Simulation summary

MGGAC predicts that the Mg_Sr defect in infinite-layer SrCuO2 (P4/mmm) (sublattice concentration 1/8) has a density of states within about 0.4 eV of the Fermi energy of 0.196 states/eV per atom. DFT (r2SCAN) predicts that Ti4AgAu3Zn8 (I4/mmm) has a density of states within about 0.4 eV of the Fermi energy of 0.818 states/eV per atom. DFT (r2SCAN) gives the Al_Ga defect in GaSiTe4 (I-4) (sublattice concentration 1/8) a density of states within about 0.4 eV of the Fermi energy of 0.617 states/eV per atom. DFT (PBEsol) gives Y6As5Bi (C2/m) a density of states within about 0.4 eV of the Fermi energy of 0.142 states/eV per atom. LDA (VWN) predicts that the In_Sn defect in URuSn (P31m) (sublattice concentration 1/9) has a density of states within about 0.4 eV of the Fermi energy of 1.980 states/eV per atom, a spin polarization near the Fermi level of 55.56 %, a total spin moment per cell of 11.31 μB and a highest spin magnetic moment among all atomic sites of 1.331 μB. DFT (PBEsol) predicts that La2MnAu3Ge4 (P-4m2) has a density of states within about 0.4 eV of the Fermi energy of 0.479 states/eV per atom, a spin polarization near the Fermi level of -22.34 % and a highest spin magnetic moment among all atomic sites of 3.539 μB. HSEsol gives Zr8Ir3Rh3Co2 (Cm) a density of states within about 0.4 eV of the Fermi energy of 0.454 states/eV per atom. hybrid DFT (HSE06) gives In substituting for Ge in Cu2GeS3 (Imm2) (1 in 5) a density of states within about 0.4 eV of the Fermi energy of 0.158 states/eV per atom. DFT (PBEsol) predicts that Ta12Os3Ru (I4/mmm) has a density of states within about 0.4 eV of the Fermi energy of 0.511 states/eV per atom and an excess enthalpy over a mechanical mixture of P4/mmm Ta3Ru and P4/mmm Ta3Os of -0.779 meV atom⁻¹. DFT (r2SCAN) predicts that MgPtGa3 (I4mm) has a density of states within about 0.4 eV of the Fermi energy of 0.319 states/eV per atom. hybrid DFT (HSE06) predicts that the neutral Hf_Fe defect in Hf2Mn3Fe (R-3m) (24-atom supercell) (remark: doubtful: the average over energy may be far from the value at the Fermi level itself, and can even change the other way) has a density of states within about 0.4 eV of the Fermi energy of 0.447 states/eV per atom. DFT-LDA gives the As_Te defect (3-fold site) in Rb2Cu2HfTe4 (C2/m) (dopant: As, 4.17%) a density of states within about 0.4 eV of the Fermi energy of 0.177 states/eV per atom.